1. B2 Ca2 Mn1 O6 in C2/m, #12: r2SCAN+U avg. spin mag. moment per Mn (own + induced) 5 μ_B
2. C11H14N2OS in P-1, #2: r2SCAN+rVV10 conduction-band effective mass at 9° from [1−10] 2.0 m₀, conduction-band effective mass at 8° from [110] 9.1 m₀, electron effective mass at 5° from the normal to the ab plane 32 m₀
3. Mg2 Pt9 Sc1 in P4/mmm, #123: r2SCAN ρλ along the worst axis 11.8 ×10⁻¹⁶ Ω m²
4. K2 O4 Pt1 Rb1 in I-4m2, #119: r2SCAN shifted to the HSE06 gap refractive index at 589 nm (E ⊥ c) 2.79, refractive index along the c axis at 589 nm 1.88
5. Cu2 S2 Se1 Zr1 in C2/m, #12: r2SCAN B/G ratio 2.40, speed of longitudinal sound waves 4.29 km/s, transverse sound velocity 2.22 km/s, average sound velocity 2.48 km/s, Debye temperature 276 K, minimum lattice thermal conductivity κ_min 0.67 W/m·K
6. Ag1 La3 Ni8 in R3m, #160: r2SCAN heat of formation -0.2 eV atom⁻¹
7. InCrSbO6 in P42nm: r2SCAN+U EFG Vzz (In) 6.78 ×10²¹ V/m², (Vxx − Vyy)/Vzz at the In site 0.49, absolute value of eQV_zz/h at the indium nucleus 127 MHz, position of the highest-frequency peak in the indium NQR spectrum 20.7 MHz, EFG Vzz (Cr) -9.28 ×10²¹ V/m², (Vxx − Vyy)/Vzz at the Cr site 0.31
8. ordered ZrGa0.5Al1.5 in R-3m, #166: r2SCAN imaginary part of the dielectric constant due to interband transitions at 3 eV 19, imaginary part of the dielectric constant due to interband transitions at 5 eV 13
9. KScGeTe3 in P21/m: r2SCAN+rVV10 mean net atomic charge of K from Bader analysis 0.80 e, mean net atomic charge of Sc from Bader analysis 1.70 e, mean net atomic charge of Ge from Bader analysis 0.30 e, mean net atomic charge of Te from Bader analysis -0.94 e
10. Ce3 La1 O4 in Pm-3m, #221: r2SCAN+U shortest Ce–O bond length 2.54 Å, shortest La–O bond length 2.54 Å
11. CoRuF5 in C2/c: r2SCAN+U TCW 2.4 K
12. Fe3 In1 S2 Sn1 in R-3m, #166: HSE06 calculated electronic band gap 0.0 eV